Relaxed structures from a DFT study of these cases:
- an O vacancy with added 2 H near the interface of Al2SiO5 on GaN(0001)
- an O vacancy near the interface of Al2SiO5 on GaN(0001)

They can include metastable forms and reference structures, such as a clean host or a free molecule. Learned potentials proposed many of the starting structures, and made any amorphous part.

A periodic cell (Al30Ga75H6N75O75Si15, charge +2), relaxed in HSE06:
276
Lattice="11.4785 0 0 -0.4415 11.47 0 0.5053 -0.5656 23.5528" pbc="T T T"
N 3.585 0.929 0.05
N 4.976 6.3 0.018
N 0.472 1.669 0.074
N 2.705 3.968 0.099
N 8.074 5.558 0.085
N 10.284 7.849 0.072
N 7.244 8.613 0.071
N 0.993 10.14 0.058
N 9.38 10.878 0.086
Ga 8.458 0.731 0.497
Ga 5.383 1.501 0.501
Ga 7.573 3.738 0.56
Ga 4.515 4.516 0.599
Ga 1.429 5.301 0.648
Ga 9.872 6.014 0.637
Ga 3.635 7.541 0.592
Ga 5.855 9.841 0.592
Ga 2.808 10.57 0.629
Ga 2.245 2.199 0.712
Ga 10.687 3.003 0.666
Ga 6.711 6.836 0.668
Ga 0.59 8.331 0.667
Ga 8.946 9.091 0.745
Ga -0.334 11.386 0.735
N 8.469 0.689 2.483
N 5.399 1.447 2.483
N 7.599 3.738 2.525
N 2.294 2.194 2.635
N 10.688 2.978 2.607
N 4.517 4.497 2.565
N 1.431 5.294 2.597
N 9.827 6.038 2.587
N 6.728 6.809 2.61
N 3.619 7.559 2.566
N 0.565 8.329 2.6
N 5.849 9.881 2.55
N 2.758 10.619 2.582
N 8.951 9.101 2.657
N -0.346 11.379 2.65
Ga 6.717 0.191 3.183
Ga 3.65 0.929 3.214
Ga 8.909 2.464 3.188
Ga 5.837 3.224 3.18
Ga 2.756 3.998 3.213
Ga 11.145 4.763 3.23
Ga 8.051 5.518 3.202
Ga 4.951 6.282 3.197
Ga 10.277 7.814 3.247
Ga 7.161 8.595 3.227
Ga 4.082 9.342 3.201
Ga 9.348 10.902 3.24
Ga 0.528 1.7 3.267
Ga 1.882 7.059 3.255
Ga 1 10.113 3.25
N 6.72 0.178 5.149
N 8.922 2.452 5.148
N 5.836 3.219 5.142
N 3.639 0.93 5.176
N 0.537 1.691 5.214
N 2.75 3.986 5.174
N 11.145 4.75 5.179
N 8.053 5.511 5.157
N 4.951 6.279 5.155
N 1.871 7.055 5.202
N 10.271 7.821 5.193
N 7.16 8.586 5.177
N 4.074 9.344 5.166
N 0.986 10.115 5.198
N 9.36 10.89 5.189
Ga 11.572 -0.095 5.838
Ga 8.476 0.684 5.819
Ga 5.399 1.448 5.807
Ga 2.311 2.205 5.816
Ga 10.681 2.969 5.803
Ga 7.6 3.725 5.783
Ga 4.52 4.497 5.792
Ga 1.433 5.261 5.807
Ga 9.819 6.028 5.791
Ga 6.717 6.787 5.777
Ga 3.649 7.557 5.807
Ga 0.556 8.336 5.836
Ga 8.929 9.093 5.802
Ga 5.836 9.863 5.798
Ga 2.753 10.616 5.821
N 7.601 3.711 7.736
N 9.831 6.027 7.738
N 6.717 6.772 7.729
N 11.564 -0.106 7.81
N 8.477 0.672 7.782
N 5.39 1.446 7.772
N 2.3 2.199 7.791
N 10.683 2.964 7.763
N 4.518 4.492 7.756
N 1.435 5.259 7.765
N 3.651 7.548 7.765
N 0.569 8.347 7.797
N 8.936 9.082 7.756
N 5.831 9.853 7.758
N 2.739 10.613 7.791
Ga 8.054 5.5 8.334
Ga 6.706 0.163 8.393
Ga 3.632 0.92 8.407
Ga 0.518 1.688 8.391
Ga 8.92 2.46 8.408
Ga 5.844 3.234 8.404
Ga 2.762 3.991 8.392
Ga 11.144 4.747 8.363
Ga 4.968 6.266 8.399
Ga 1.885 7.044 8.375
Ga 10.272 7.812 8.368
Ga 7.163 8.553 8.356
Ga 4.068 9.333 8.396
Ga 9.343 10.855 8.424
Ga 0.986 10.127 8.472
N 8.082 5.486 10.25
N 11.16 4.743 10.334
N 1.898 7.036 10.336
N 10.316 7.8 10.316
N 7.157 8.531 10.285
N 6.675 0.161 10.367
N 3.618 0.919 10.379
N 0.497 1.681 10.368
N 8.933 2.454 10.379
N 5.839 3.244 10.372
N 2.756 3.993 10.376
N 4.958 6.252 10.386
N 4.055 9.314 10.358
N 9.299 10.844 10.407
N 0.972 10.155 10.514
Ga 9.812 6.03 10.85
Ga 5.376 1.461 10.944
Ga 2.272 2.199 10.885
Ga 1.433 5.27 10.928
Ga 6.766 6.747 10.949
Ga 3.651 7.536 10.94
Ga 5.849 9.801 10.91
Ga 11.469 -0.073 11.031
Ga 8.424 0.691 10.967
Ga 10.683 2.985 10.963
Ga 7.616 3.765 11.039
Ga 4.521 4.492 11.037
Ga 0.581 8.307 10.953
Ga 8.908 9.003 10.989
Ga 2.806 10.608 11.098
H 9.001 8.698 12.493
H 7.688 3.75 12.604
O 9.834 5.813 12.748
O 6.925 6.376 12.696
O 5.856 9.596 12.71
O 5.298 1.657 12.846
O 2.171 2.146 12.764
O 1.023 8.13 12.788
O 11.019 0.395 12.894
O 8.166 0.825 12.873
O 11.051 3.181 12.886
O 4.227 4.215 12.95
O 1.228 5.442 12.854
O 3.536 7.238 12.906
O 3.327 10.563 12.878
H 4.334 7.558 13.347
Al 11.149 4.855 13.44
Al 0.546 1.797 13.516
Al 3.771 2.3 13.617
Al 8.262 5.861 13.614
Al 6.716 1.249 13.818
Al 2.077 6.662 13.82
Al 9.485 0.113 13.875
O 8.056 10.011 14.08
Si 0.576 8.839 14.175
Si 6.41 9.797 14.156
O 10.515 9.01 14.373
O 1.362 10.212 14.413
Si 2.858 10.874 14.365
Si 4.34 4.792 14.487
O 3.364 0.968 14.699
O 8.63 4.619 14.819
O 6.36 -0.242 14.869
O 8.162 7.178 14.87
Al 8.941 8.746 14.948
O 7.045 2.418 15.002
O 5.557 5.684 14.966
O 2.977 5.566 15.062
O 1.095 7.546 15.109
O 0.674 1.68 15.194
O 4.082 3.29 15.152
O 11.161 5.227 15.226
O 5.949 8.637 15.163
O 9.581 0.705 15.454
Al 6.5 7.029 15.536
O 3.576 10.33 15.799
Si 9.713 4.744 15.944
Si 6.656 2.464 16.53
Al 11.556 6.715 16.471
O 8.838 9.382 16.498
Al 5.606 -0.359 16.59
Al 1.054 0.788 16.56
Al 3.58 2.396 16.734
O 10.052 3.327 16.704
O 5.301 1.507 16.756
O 0.772 10.54 16.836
O 1.783 3.488 16.87
Al 2.777 5.025 16.938
O 9.699 6.084 16.924
Al 9.471 1.41 16.98
O 6.569 3.918 17.157
O 2.665 0.965 17.312
O 1.469 6.15 17.401
O 6.679 6.843 17.35
Al 2.663 10.634 17.38
O 7.747 1.636 17.48
O 11.164 8.11 17.451
Al 11.687 3.229 17.555
O 3.882 6.635 17.621
O 6.558 10.24 17.638
O 11.282 1.392 17.822
O 3.985 3.879 17.751
Si 8.157 9.784 17.847
Si 0.392 9.418 17.965
Al 8.491 6.736 18.203
O 2.029 9.049 18.175
O 4.23 10.813 18.161
O 9.32 -0.224 18.321
Si 5.331 6.933 18.381
Al 2.396 7.311 18.432
Al 5.559 4.078 18.57
O 8.304 8.425 18.755
O 11.26 4.142 18.954
O 5.127 8.349 19.075
O 8.804 5.319 19.231
Al 5.474 10.107 19.175
O 11.232 10.229 19.165
Al 10.754 0.197 19.257
Al 7.539 1.733 19.373
O 9.159 2.558 19.361
O 5.561 5.662 19.36
O 6.185 2.812 19.601
Si 9.771 4.09 19.584
O 7.06 0.076 19.956
O 2.086 6.938 20.033
O 10.697 0.935 20.898
O 5.332 9.996 21.044
O 10.175 3.813 21.202
O 1.741 -0.378 21.311
O 7.68 2.016 21.299
O 1.42 2.581 21.33
O 2.334 4.731 21.332
O 9.39 7.32 21.298
O 8.021 9.847 21.323
O 4.607 2.597 21.404
O 6.339 7.529 21.384
O 2.916 9.006 21.388
Al 9.452 2.165 21.543
Si 6.227 2.938 21.509
O 6.626 4.495 21.46
O 0.297 6.034 21.478
Si 2.429 6.362 21.497
O 4.072 6.677 21.458
O 0.232 8.651 21.457
Si 6.73 10.78 21.473
Al 0.48 4.245 21.64
Al 5.681 5.919 21.625
Al 4.599 8.453 21.63
Al 7.93 8.143 21.734
Al 0.844 0.998 21.773
Al 3.059 3.206 21.808
Si 1.516 9.59 21.84
Si 10.875 7.32 21.871
H 4.03 0.362 22.585
H 8.543 5.019 22.62
H 9.899 10.229 22.623
N 7.169 -0.341 23.239
N 9.468 1.945 23.428
N 6.321 2.699 23.405
N 2.333 6.53 23.374
N 11.689 4.177 23.542
N 4.626 8.747 23.541
